Calculated properties

- a-In-Ga-O (cation ratio In:Ga = 1:5), O atom (bonded to 1 In and 2 Ga at 1.82 to 2.08 Å) (the higher in coupling of 2 such), defect-free, quenched sample 5: HSE06 on r2SCAN geometries (remark: such values missed their lab check; a learned potential made the glass) ¹⁷O quadrupolar coupling constant C_Q 5.53 MHz
- amorphous Ga-Zn oxide (Ga:Zn = 1:2), O atom (bonded to 1 Ga and 3 Zn; 2.62 Å from the defect) at an O vacancy holding one H (charge +1; as H on metal; the missing O was bonded to 1 Ga and 3 Zn; nearest metals Zn at 1.7 Å, Zn at 2.3 Å, Zn at 2.5 Å, Zn at 2.6 Å and Ga at 3.3 Å): r²SCAN (remark: such values missed their lab check; a learned potential made the glass; includes a lasting rearrangement of the glass) ¹⁷O quadrupolar coupling constant C_Q -5.24 MHz, quadrupolar asymmetry parameter ηQ 0.26